Calculations on Al on Hf's site next to N on O's site in monoclinic HfO2 in P21/c (in its lowest form at each charge) with DD-r2SCAN (remark: the supercell may bias an open shell's anisotropy; not checked against measurements) yield a slope of the formation energy with tensile biaxial strain in the (001) plane (charge +3, Fermi level at the valence band top) of -66 meV/% and a slope of the formation energy with tensile strain under uniaxial stress along [100] (charge +3, Fermi level at the valence band top) of 40 meV/%.

With r2SCAN-D4/SMD//B3LYP-D4, we obtain for H3O⁺-mediated Si–C bond hydrolysis in SiF3–CH3 (low-k SiCOH cluster model) in aqueous solution (3 further explicit waters, etchant at 1 mol/L, associative path) (remark: this method missed its lab check; probably too high, as the hydronium must stay beside the bond) a Gibbs energy barrier at 25 °C (largest rise from the reactants or any minimum reached first) of 164.7 kJ/mol and a log10 of the Eyring rate per bond in s⁻¹ (25 °C, 1 mol/L of etchant) of -16.1.